An atomically thin sheet of SnHf3Se2S6 (No. 12) (1-layer) was studied in r²SCAN+D3(BJ), where its cleavage energy equals 0.30 J/m².